Formula  System  Method  Remark  Result
Q³ α-cristobalite SiO2(101) surface (4.9 SiOH nm⁻²)  band of the Si-O stretch of OH bonded to Si (mixed with the bend of CH bonded to two C and Hf; motion of the slab's own bonds; the lower in wavenumber of 2 such; 2 modes per cell) at the reacting site after the step O-H* + HfCp(NMe2)3 → O-Hf(C5H5)(NMe2)2* + HNMe2, A_cell = 1.6 nm²  DFT-PBEsol  such values missed their lab check in r2SCAN+rVV10; the product may have lower forms  intensity-weighted band center in the harmonic approximation 897 cm⁻¹
(2×1)-reconstructed Si(100) surface with each dimer atom capped by a single H  band of the Si-C stretch of CH2 bonded to C and Si (mixed with the skeletal bend at Si bonded to C, two Cl and Si; one mode per cell) at the reacting site after the step Si-H* + Si(nPr)Cl3 → Si-Si(nPr)Cl2* + HCl, A_cell = 1.2 nm²  rev-vdW-DF2  the product may have lower forms  harmonic vibrational frequency 718 cm⁻¹